the reaction Al(CH3)* → Al* + CH3* on Mo(110); optB88-vdW//rev-vdW-DF2 (remark: this method puts whole depositions too far uphill); surface reaction energy ΔE, each adsorbate in its own cell: -0.03 eV
the reaction H2* → 2 H* on Ru(0001) precovered with 1.9 dmbd per nm², 1.59 nm² cell, dmbd: 2,3-dimethylbutadiene; r2SCAN+rVV10//rev-vdW-DF2 (remark: not checked against measurements; an adsorbed state may be short-lived); surface reaction energy ΔE, each adsorbate in its own cell: -0.85 eV
hydroxylated monoclinic HfO$_{2}$($\bar{1}$11) with 2.3×10¹⁴ cm⁻² terminal and 2.3×10¹⁴ cm⁻² bridging OH groups, reaction O-H* + Hf(MeCp)2Me(OMe) → O-Hf(MeCp)2(OMe)* + CH4 (first ligand exchange), 1.31 nm² supercell; HSE06-D3(BJ)//r2SCAN+rVV10 (remark: not checked against measurements; other bonds change too); reaction energy after desorption of the gaseous product, relative to the separated reactants: -2.84 eV; energy of the adsorbed products relative to the separated reactants, before desorption: -3.23 eV; desorption energy of the gaseous product: 0.38 eV
surface reaction Al(N(CH$_{3}$)$_{2}$)I2(ads) → AlI$_{2}$(ads) + N(CH$_{3}$)$_{2}$(ads) on Al-terminated γ-TiAl(110); rev-vdW-DF2 (remark: this method puts whole depositions too far uphill); surface reaction energy ΔE, each adsorbate in its own cell: 0.25 eV